DFT results

When Co on Si's site in zinc-blende SiGe [F-43m] (an ordered alloy, net spin 1 μB at charge 0 and 2 μB at charge -1) is calculated with DD-r2SCAN (remark: may be a broken-symmetry spin state; the carrier changes its orbital on the way; other motions may carry the capture; such barriers missed their lab check, and real ones can be far lower), the Marcus capture barrier (hole capture at charge -1) is 0.30 eV.

We ran r2SCAN+rVV10 on Pt(MeCp)Me3 adsorbed on bare Cu(111) (coverage 1.14 per nm², intact) and found that its shortest bond from adsorbate C to surface Cu is 2.62 Å, its largest change in Pt-C bond length on adsorption is 0.032 Å and its largest change in C-C bond length on adsorption is 0.011 Å.

When gaseous SnH3Et (name: ethyltrihydridotin) is calculated with binary-encounter-Bethe (BEB) theory on Hartree-Fock orbitals with an ωB97M-V threshold (remark: not checked against measurements), the electron-impact ionization rate coefficient (Maxwellian electrons, kT = 2 eV) is 2.6e-16 m³/s, the electron-impact ionization rate coefficient (Maxwellian electrons, kT = 3 eV) is 2.3e-15 m³/s, the electron-impact ionization rate coefficient (Maxwellian electrons, kT = 5 eV) is 1.5e-14 m³/s and the electron-impact ionization rate coefficient (Maxwellian electrons, kT = 10 eV) is 7.9e-14 m³/s.

We ran r2SCAN ΔSCF on an O atom (neighbours Zn at 1.91 Å (which has 4 O), In at 2.15 Å (5 O), In at 2.35 Å (6 O), In at 2.43 Å (6 O); 2.79 Å from the defect) at an O vacancy (charge +2; the missing O was bonded to 2 In and 2 Zn; nearest metals Zn at 1.9 Å, In at 2.2 Å, In at 2.3 Å, Zn at 2.6 Å and Ga at 3.2 Å) in amorphous In-Ga-Zn oxide (In:Ga:Zn = 5:1:6) (remark: not checked against measurements; a learned potential made the glass; without the cell's charged background, about 0.2 eV higher per unit of positive charge) and found that its core-level O 1s binding-energy shift (relative to its element's mean in the defect-free film) is -0.28 eV.

We ran rev-vdW-DF2 on the band of the Si-H stretch of SiH3 bonded to O (3 modes per cell) at the reacting site after the step O-H* + SiH3(NiPr2) → O-SiH3* + HNiPr2 on alpha-cristobalite SiO2 (101) surface carrying 4.9 × 10¹⁴ single silanols/cm² (1.6 nm² cell) (remark: the product may have lower forms) and found that its mean length of the stretching bonds is 1.491 Å.

When P2 adspecies on the Al termination of Al3Ta(110) is calculated with optB88-vdW//rev-vdW-DF2 (remark: the same calculation in rev-vdW-DF2 missed its lab check), the formation energy (against PH3(g) and H2(g)) is -2.06 eV.

We ran r2SCAN on fcc Ir Σ7 (321)[-111] symmetrical tilt boundary containing Si (substituting for Ir 2.0 Å from the boundary plane, one solute atom per 0.83 nm²) (remark: this method missed its lab check) and found that its segregation energy from a substitutional site in bulk Ir (negative if bound) is -0.12 eV.

We ran HSE06 on r2SCAN geometries on an O atom (neighbours Zn at 1.93 Å (which has 4 O), Zn at 1.94 Å (4 O), Zn at 1.96 Å (4 O), Zn at 2.06 Å (5 O); 3.55 Å from the defect) at an O vacancy (charge 0; the missing O was bonded to 4 Zn; nearest metals Zn at 1.5 Å, Zn at 1.6 Å, Zn at 2.3 Å, Zn at 2.4 Å and Zn at 3.6 Å) in a-Ga-Zn-O (cation ratio Ga:Zn = 1:5) (remark: such values missed their lab check; a learned potential made the glass) and found that its quadrupole coupling C_Q of ¹⁷O is -2.15 MHz and its field-gradient asymmetry η is 0.81.

We ran rev-vdW-DF2 on the transition state for O diffusion into Si-terminated CoSi2(111) (2.0 O atoms/nm², between its most stable site up to 2.58 Å deep and that 2.58 to 5.16 Å deep) and found that its height of O above the clean surface's top atoms is -2.92 Å, its distance from O to the nearest Si is 1.70 Å, its distance from O to the nearest Co is 1.88 Å and its Bader charge of O is -1.54 e.

When cleavage along a (0001) plane decorated with F interstitials in Ru [No. 194] (3.95 F per nm² or 1 per 4 primitive cells of the plane, neutral cell, cut between atomic planes 2.13 Å apart, with F in the crystal before cleaving) is calculated with r2SCAN, the Bader charge of F is -0.70 e, the shortest F-Ru distance is 1.968 Å and the expansion normal to the sheet is 0.38 Å.

When a surface Mo atom (bonded to 10 Mo, and to Cl of the adsorbate; level with the adsorbate-free surface's top heavy atom; one of 4 alike) beside intact adsorbed HfCp2Cl2 on bare Mo(110) (coverage 0.89 per nm²) is calculated with r2SCAN+rVV10 (remark: at best metastable, as a reacted form is lower), the shortest bond length Mo-Mo is 2.65 Å, the longest bond length Mo-Mo is 3.14 Å and the bond length Mo-Cl (to the adsorbate) is 2.92 Å.

We ran r2SCAN on HSE06 geometries on the O_{N}-V_{N} associate in β-N4Si3 (charge -1, spin 1/2, on the N site with 3 Si at a mean 1.73 Å and the N site with 3 Si at a mean 1.74 Å, about Cs symmetry, nucleus: N with 3 Si at 1.72 to 1.78 Å, 3.28 Å from the atom with the most spin, mean of 2 alike) and found that its quadrupole coupling eQVzz/h of ¹⁴N is -2.42 MHz and its net spin on the atom (in its Voronoi cell) is 0.029 electrons.